Calculated properties

When the (11-2) surface of Ho5V2O12 [C2/m] is calculated with band alignment (HSE06, as a correction to r²SCAN+rVV10) (remark: about 0.3 eV less on a face of like energy; the crystal distorts in a learned potential; 4f levels left out), the barrier for holes from silicon by HSE06 at the most stable face is 0.77 eV.

We ran band alignment (HSE06, as a correction to r²SCAN+rVV10) on a (100)-oriented spinel Sn3N4 surface [Fd-3m] (remark: about 0.6 eV more on a face of like energy) and found that its barrier for holes from silicon by HSE06 at the most stable face is 0.73 eV.